Simulation summary

## H-covered Si(110) surface, apart from the reacting sites, reaction SnH4(g) → SnH3* + H* (dissociative adsorption) at two bonded surface atoms (bare Si and bare Si), 1.25 nm² surface cell
transition-state theory on rev-vdW-DF2//r²SCAN+rVV10 results
remark: r2SCAN+rVV10 missed its lab check on barriers
lg(k/s⁻¹), adsorbed state → TS, at 800 °C: 11.6
lg(k/s⁻¹), adsorbed state → TS, at 1000 °C: 11.7

## the gas-phase reaction SbCl3(SMe2) → SbCl3 + Me2S
r²SCAN-D4//PBE0-D3(BJ) results
remark: not checked against measurements
bond dissociation enthalpy at 298 K: 41.3 kJ/mol

## GaAs (space group F-43m), in tension along [110], other stresses relaxed
DFT-PBEsol results
remark: not checked against measurements
engineering strain corresponding to the ideal tensile strength: 20 %

## InGaZnO$_{4}$ (amorphous), O atom (bonded to 1 Ga and 3 Zn; 2.54 Å from the defect) at an O vacancy (charge +2; the missing O was bonded to 2 In and 1 Zn; nearest metals Zn at 2.0 Å, In at 2.1 Å, In at 2.3 Å, Zn at 2.7 Å and Zn at 3.1 Å)
HSE06 on r²SCAN geometries results
remark: such values missed their lab check; a learned potential made the glass
¹⁷O NMR quadrupolar coupling parameter C_Q: -1.93 MHz

## polar orthorhombic (Pca21) HfO$_{2}$ with Yb on 12.5% of the cation sites and compensating vacancies on 3.12% of the O sites, zero external stress, single Hf$_{28}$Yb$_{4}$O$_{62}$ SQS cell, lowest-lying free (unconstrained) switching path found, 32-f.u. cell
DFT (LDA) results
remark: not checked against measurements
polarization switching barrier: 29.3 meV per formula unit

## hydroxylated (101) face of α-cristobalite (SiO$_{2}$) bearing 4.9 Q³ silanols per nm², etch step (*O)3SiH + HF(g) + H2O(g) → (*O)2SiHF + *OH + H2O(g) (HF breaking the Si-O back bond, with H2O as the proton's relay), 1.63 nm² surface cell
RPBE//r²SCAN+rVV10 results
remark: not checked against measurements; a better way to the gas may need less
desorption energy of the gas-phase product: 0.23 eV

## a free-standing (100) film of 5 cation layers cut from polar orthorhombic (Pca21) HfO2, polar axis c, bare
HSE06 on r²SCAN+rVV10 geometries results
remark: not checked against measurements
γ$_{surf}$ (mean of both faces): 1.51 J m⁻²
energy with respect to the bulk monoclinic (P21/c) phase: 548.8 meV per cation
polymorph energy of the bulk from which the slab was cut, measured from the monoclinic (P21/c) bulk: 72.4 meV per cation
magnitude of the vacuum potential step across the slab: 0.00 eV

## a proton bound to O at the 180° domain wall on (11-20) in wurtzite ZnO, the armchair inversion boundary, charge +1, one defect per 116 Å² of wall, wall moving held flat
PBEsol on r²SCAN+rVV10 geometries results
remark: not checked against measurements
intrinsic domain-wall motion barrier (no defect) for the same wall area: 0.956 eV

## gaseous CF3CH2I⁺, doublet, cation of: 1,1,1-trifluoro-2-iodoethane
ωB97X-D3(BJ) results
Hirshfeld N$_{α}$ − N$_{β}$ for the C atom bearing no H: 0.00
Hirshfeld spin population on the CH$_{2}$ group: 0.05
Hirshfeld N$_{α}$ − N$_{β}$ for the I atom: 0.94

## amorphous In-Ga-Zn-O (In:Ga:Zn = 5:1:6), Zn atom (neighbours O at 1.94, 1.99 and 2.14 Å; H at 1.58 Å; nearest metal Zn at 2.77 Å; 1.58 Å from the defect) at an O vacancy holding one H (charge -1; as H on metal; the missing O was bonded to 2 In and 2 Zn; nearest metals Zn at 1.8 Å, In at 2.0 Å, Zn at 2.3 Å, In at 2.7 Å and In at 3.7 Å)
LAK on r²SCAN geometries results
remark: such values missed their lab check; a learned potential made the glass; it may ionize in a larger cell; metals trap two of the electrons, and in HSE06 such forms are almost never as stable as charge +1
⁶⁷Zn NQCC (C_Q): 24.5 MHz
electric-field-gradient (EFG) asymmetry η: 0.65

## cobalt metal (space group No. 225), freestanding 0.61-nm-diameter nanowire oriented along the [110] direction, 7 atoms per unit cell, T = 300 K, transport along the wire axis
DFT-PBEsol results
remark: not checked against measurements; a lower magnetic state may have been missed
conductance in the ballistic limit (Fermi energy shifted by -0.2 eV): 6.57 G₀
conductance in the ballistic limit (Fermi energy shifted by -0.1 eV): 7.37 G₀
conductance in the ballistic limit (Fermi energy shifted by +0.1 eV): 6.98 G₀
conductance in the ballistic limit (Fermi energy shifted by +0.2 eV): 7.39 G₀

## substitutional Mg on Si sites at the (011) twin boundary of C54-TiSi$_{2}$, areal solute density 1/1.13 nm⁻², indices referred to a cell with a < b < c
RPBE results
remark: not checked against measurements
E$_{seg}$,min (from a substitutional site in bulk TiSi$_{2}$, negative if bound): 0.01 eV

## disordered RuO$_{2}$ adlayer on Ru(0001) with surface OH coverage of 3.8 per nm² (model of native RuOx on Ru), reaction O-H* + SiMe2(NMe2)2 → O-SiMe2(NMe2)* + HNMe2 (SiMe2(NMe2)2 = bis(dimethylamino)dimethylsilane), 1.57 nm² supercell
RPBE//r²SCAN+rVV10 results
remark: r2SCAN+rVV10 missed its lab check on barriers; a higher saddle may lie on the way; includes a change of the surface's moments; includes a rearrangement of the surface; its electronic state is in doubt; one patch of a glass that a learned potential made
activation barrier relative to the adsorbed state: 1.08 eV

## m-zirconium oxide, Cu atom occupying a Zr lattice site (Cu$_{\mathrm{Zr}}$), charge 0, spin 1/2, about C1 symmetry, nucleus: Zr with 7 O at 2.05 to 2.28 Å, 2.11 Å from the atom with the most spin
PBEsol on HSE06 geometries results
remark: hardly checked against measurements for such a metal; the isotropic part is numerically unsure by about 3 MHz; the isotropic part lacks core polarization
a$_{iso}$(⁹¹Zr): 8.41 MHz

## titanium monoaluminide (space group No. 123), isolated 0.23 nm thick (111) slab, hkl and uvw in the 4-atom cell basis, number of atomic layers = 1, temperature 300 K, transport direction [11$\bar{2}$]
DFT (r2SCAN) results
remark: not checked against measurements; magnetic here, unlike the bulk, perhaps spuriously
width-normalized ballistic conductance: 1.78 G₀/nm
ballistic conductance normalised to cross-sectional area: 0.597 ×10¹⁵ S/m²
area-normalized ballistic conductance relative to bulk: 0.751
electrical conductivity normalized to the bulk value for the same constant relaxation time: 0.777
majority-spin fraction of the ballistic conductance: 73 %

## gas-phase dissociative ionization e⁻ + SiI(OMe) → SiI + OCH3⁺ (rearranged) + 2 e⁻
r²SCAN-D4//ωB97X-D3(BJ) results
remark: not checked against measurements
thermochemical reaction threshold ΔE(0 K): 11.84 eV